First-principles data

Compound	Space group	Case	Method	Remark	top zone-centre optical mode [cm-1]
HfZrS₂Se₂	Cm, No. 8	uniaxial strain ∥ [010]: +1%	r2SCAN+D3(BJ)	without LO-TO splitting	307
NiCo₃	Pm3̄m, No. 221	constrained to the MoCo₃ lattice	LDA	without LO-TO splitting	217
InSbSe₃	Cmc2₁, No. 36	uniaxial strain ∥ [100]: -3%	rVV10	without LO-TO splitting	210
Ge₂SiC	P3m1, No. 156	-	r2SCAN	without LO-TO splitting	744
CsK₂Br₃	P3̄m1, No. 164	-	r2SCAN	without LO-TO splitting	143
Ga₇P₃As₃Sb	R3m, No. 160	-	PET-MAD-S 1.6 (machine-learned potential)	without LO-TO splitting	376
VSn₂S₃Se₃	R3, No. 146	under biaxial strain of +2.4% in the (0001) plane	rev-vdW-DF2	without LO-TO splitting	357
NbRh	P4/mmm, No. 123	-	PBEsol	without LO-TO splitting	222
B2 NiAl	Pm3̄m, No. 221	uniaxial strain ∥ [110]: -1%	PBEsol	without LO-TO splitting	312
Ti3Ag	Pm-3n	-3% biaxial strain in the (001) plane, other dimensions held	PBEsol	without LO-TO splitting	318
hexagonal WC	P-6m2	+2.4% uniaxial strain along [0001]	SevenNet-0 (machine-learned potential)	without LO-TO splitting	437
HfSn4S6Se4	P3m1	+1.5% biaxial strain in the (0001) plane	r2SCAN+D3(BJ)	without LO-TO splitting	341
Zr₂As	I4/mmm, No. 139	uniaxial strain ∥ [001]: -1%	r2SCAN	without LO-TO splitting	277
Au₄TeSe₅	I4/m, No. 87	constrained to the Ag₄TeSe₅ lattice	SevenNet-l3i5 (machine-learned potential)	without LO-TO splitting	170
LaPtAs	I4₁md, No. 109	-	HSE06	without LO-TO splitting	235
Zn₂Si	Fm3̄m, No. 225	under biaxial strain of +1% in the (001) plane	PBEsol	without LO-TO splitting	250